| Formula | Symmetry | System | Theory | Result |
|---|---|---|---|---|
| tetragonal VCoGe$_{2}$ | No. 129 | -1% (001) biaxial strain | r2SCAN+SOC | density of states within about 0.2 eV of the Fermi level 0.695 states/eV per atom |
| B2 AgSc | No. 221 | -1% (001) biaxial strain | DFT-PBEsol | density of states within about 0.2 eV of the Fermi level 0.861 states/eV per atom; mean Fermi velocity 4.317 10⁵ m/s; energy relative to the unstrained cell 0.432 meV/atom; mean in-plane stress, positive in tension -0.575 GPa |